## α-cristobalite SiO$_2$(101) with a single-silanol surface concentration of 4.9 × 10¹⁴ cm⁻², reaction Al-O-H* + Zr(NMe2)4 → Al-O-Zr(NMe2)3* + HNMe2 (next cycle's ligand exchange; following O-H* + AlMe3 → O-AlMe2* + CH4 and then O-AlMe2* + H2O → O-AlMe(OH)* + CH4 and then O-AlMe(OH)* + H2O → O-Al(OH)2* + CH4; the grafted Al is bonded to one O and one OH of the surface), cell area 1.63 nm²
transition-state theory on HSE06-D3(BJ)//r²SCAN+rVV10 with a ωB97M-V cluster correction results
remark: r2SCAN+rVV10 missed its lab check on barriers; a lower path may exist; other bonds change too; the products lie above the transition state; the starting surface has a lower form
log10 of the rate constant of crossing the barrier in s⁻¹ (from the adsorbed state, 100 °C): 5.7
log10 of the rate constant of crossing the barrier in s⁻¹ (from the adsorbed state, 200 °C): 7.3
log10 of the rate constant of crossing the barrier in s⁻¹ (from the adsorbed state, 300 °C): 8.3
log10 of the rate constant of crossing the barrier in s⁻¹ (from the adsorbed state, 400 °C): 9.1